First-principles data

Compound	System	Theory	Mean BEC of Ga perpendicular to c [e]	Mean Z*∥(Ga), parallel to c [e]	Mean BEC of Mg perpendicular to c [e]	Mean Z*∥(Mg), parallel to c [e]	Mean BEC of N perpendicular to c [e]	Mean Z*∥(N), parallel to c [e]
vacancy-compensated Mg-doped wurtzite GaN (Mg on 12.5% of cation sites, vacancies on 4.17% of N sites)	fully relaxed, single Ga42Mg6N46 SQS	r2SCAN+rVV10	2.59	2.71	1.82	1.95	-2.60	-2.73